Calculated properties

SO3 [P2_1/c], +1% biaxial strain in the (010) plane by r2SCAN+rVV10 => energy relative to the unstrained cell 0.231 meV/atom, mean in-plane stress, positive in tension 0.256 GPa
SiP [R3m], +3% uniaxial strain along [1-100] by rev-vdW-DF2 => energy relative to the unstrained cell 8.831 meV/atom, uniaxial stress, positive in tension 4.514 GPa
BaSiF6 [Fm-3m], +4.5% biaxial strain in the (001) plane, other dimensions held by DFT (PBEsol) (remark: doubtful: two programs disagree under PBEsol) => energy relative to the unstrained cell 25.72 meV/atom
c-BN, +1% uniaxial strain along [001] by r2SCAN+D3(BJ) => energy relative to the unstrained cell 1.397 meV/atom, uniaxial stress, positive in tension 7.684 GPa
LiNbO3-type ZnSnO3 [R3c], +2.25% uniaxial strain along [0001], other dimensions held by DFT (r2SCAN) => energy relative to the unstrained cell 4.747 meV/atom, uniaxial stress, positive in tension 5.945 GPa
wurtzite ZnTe [P6_3mc], +1.5% uniaxial strain along [11-20], other dimensions held by DFT (r2SCAN) => energy relative to the unstrained cell 1.585 meV/atom, uniaxial stress, positive in tension 1.258 GPa
Fe2PtPd [P4/mmm], +1.6% biaxial strain in the (001) plane by EAM (force field) => energy relative to the unstrained cell 1.702 meV/atom, mean in-plane stress, positive in tension 1.032 GPa
SrPdH4 [Immm], +1.5% shear strain between [001] and [100] by DFT (LDA) => energy relative to the unstrained cell 0.118 meV/atom, shear stress 0.215 GPa
Sr4As2ClBr [P2/m], -1% biaxial strain in the (100) plane by DFT (r2SCAN) => energy relative to the unstrained cell 1.410 meV/atom, mean in-plane stress, positive in tension -0.706 GPa
AuAg2 [C2/m], -1.5% biaxial strain in the (001) plane by CHGNet 0.3.0 (machine-learned potential) => energy relative to the unstrained cell 1.928 meV/atom, mean in-plane stress, positive in tension -1.175 GPa
FrKI2 [R-3m], +3% biaxial strain in the (0001) plane by BEEF-vdW => energy relative to the unstrained cell 3.565 meV/atom, mean in-plane stress, positive in tension 0.340 GPa
La2GaAl2Ge [P-6m2], +0.5% biaxial strain in the (0001) plane by SevenNet-0 (machine-learned potential) => energy relative to the unstrained cell 0.425 meV/atom, mean in-plane stress, positive in tension 0.554 GPa
AgAl4 [R-3m], +1% uniaxial strain along [11-20] by PET-OMAD-S (machine-learned potential) => energy relative to the unstrained cell 0.416 meV/atom, uniaxial stress, positive in tension 0.817 GPa
LiSr2AgO4 [P4/mmm], -1.5% uniaxial strain along [001] by rVV10 => energy relative to the unstrained cell 1.553 meV/atom, uniaxial stress, positive in tension -2.345 GPa
Al2NP [P3m1], +1% biaxial strain in the (0001) plane by PET-OMAD-S (machine-learned potential) => energy relative to the unstrained cell 1.760 meV/atom, mean in-plane stress, positive in tension 1.849 GPa
SrMoF6 [P312], +1.6% biaxial strain in the (11-20) plane by PET-OMat-S (machine-learned potential) => energy relative to the unstrained cell 1.023 meV/atom, mean in-plane stress, positive in tension 0.601 GPa